With optB88-vdW, we obtain for CaHgSn2 in No. 123 an E_form of -0.55 eV atom⁻¹.

Calculations on ordered Si0.5Sn0.5 in No. 216 with PET-MAD-S 1.6 (machine-learned potential) yield an E_form of 0.16 eV atom⁻¹.

Calculations on ordered SnMoS3.5Se0.5 in No. 6 with PBE+D3(BJ) yield an E_form of -0.43 eV atom⁻¹.

With PBE+U, we obtain for Sr4CoWO8 in No. 65 an E_form of -2.74 eV atom⁻¹.

Calculations on ordered PbAl0.25Ga0.75SiH in No. 156 with optB88-vdW (remark: doubtful: it includes the strain energy of another functional's geometry) yield an E_form of 0.25 eV atom⁻¹.

With SCAN, we obtain for Ir4Ni2Ge3 in Amm2 (remark: doubtful: it includes the strain energy of another functional's geometry) an E_form of -0.08 eV atom⁻¹.

With GGA-PBEsol, we obtain for Si2As3PO14 in No. 1 an E_form of -1.77 eV atom⁻¹.

Calculations on ThCr2Si2 in No. 139 with PET-OMat-S (machine-learned potential) yield an E_form of -0.44 eV atom⁻¹.

Calculations on ordered MoS1.5Te0.5 in No. 187 (ordered P3m1 structure with 12% unlike-atom pairs) with DFT-LDA (remark: doubtful: it includes the strain energy of another functional's geometry) yield an E_form of -0.81 eV atom⁻¹.

With PBE+D3, we obtain for ZnGeN2 in No. 187 (remark: doubtful: it includes the strain energy of another functional's geometry) an E_form of 0.66 eV atom⁻¹.

Calculations on YInSnMoS8 in No. 119 with GGA-PBEsol yield an E_form of -0.60 eV atom⁻¹.

With PET-OMat-S (machine-learned potential), we obtain for MgCd3Hg3Te7 in No. 160 an E_form of -0.39 eV atom⁻¹.

Calculations on ordered ZnS0.5Se0.5 in No. 156 (ordered P3m1 structure with 25% unlike-atom pairs) with GGA-PBE (remark: doubtful: it includes the strain energy of another functional's geometry) yield an E_form of -0.74 eV atom⁻¹.

With revPBE+D3(BJ), we obtain for Cd3SSeTe in P3m1 (remark: doubtful: it includes the strain energy of another functional's geometry) an E_form of -0.46 eV atom⁻¹.

Calculations on CdZn3O4 in P1 (P1 order with 42% unlike pairs) with GGA-PBE (remark: doubtful: it includes the strain energy of another functional's geometry) yield an E_form of -1.28 eV atom⁻¹.

Calculations on PdCuSn8 in No. 21 with GGA-PBE yield an E_form of -0.10 eV atom⁻¹.